compound & case & method & remark & result \\
\hline
electron-attachment-induced cleavage of vapor-phase AlH(NH2)2 into neutral Al(NH2)2 and the atomic hydrogen anion & - & PBE0-D3(BJ)//ωB97X-D3(BJ) & not checked against measurements & thermodynamic threshold energy at 0 K 2.93 eV \\
α-cristobalite SiO2(101) with 4.9 single silanols per nm² & band of the bend of OH bonded to Si (the higher in wavenumber of 2 such; one mode per cell) at the reacting site after the step Hf-O-H* + SiCl4 → Hf-O-SiCl3* + HCl (earlier: HfCl4 binds at O-H and loses Cl as HCl, then H2O replaces the grafted group's Cl with OH, releasing HCl (three times)), 1.6 nm² cell & r2SCAN+rVV10 & such values missed their lab check in r2SCAN+rVV10; the product may have lower forms & harmonic vibrational frequency 1029 cm-1 \\
wet-etch reaction in which aqueous F⁻ breaks the Si-Si bond of silicon modeled as a Si(OH)3-SiH3 cluster & 2 additional explicit H₂O, etchant at 1 mol L⁻¹, associative reaction path & r2SCAN-D4/SMD//B3LYP-D4 & this method missed its lab check; B3LYP-D4 and ωB97M-V disagree, so the saddle may be misplaced & Gibbs energy of activation at 25 °C taken as the largest increase from the reactants or any preceding minimum 42.6 kJ mol⁻¹; decadic logarithm of the Eyring–Polanyi rate per bond in s⁻¹ at 25 °C with etchant at 1 mol dm⁻³ 5.3 \\
4H-SiC & diffusion of interstitial phosphorus, path: the lowest for long-range travel within one plane, charge -1 & HSE06 & a rival form or path lies close; not checked against measurements & lowest principal value of the elastic dipole difference, saddle point minus orientation-averaged ground state (positive = expansive) -16.3 eV; intermediate principal component of the activation elastic dipole, saddle point minus orientation-averaged ground state (positive if it expands the crystal) -5.8 eV; max. principal value of the migration dipole tensor, transition state minus orientational average of the ground state (> 0 for expansion) 6.3 eV \\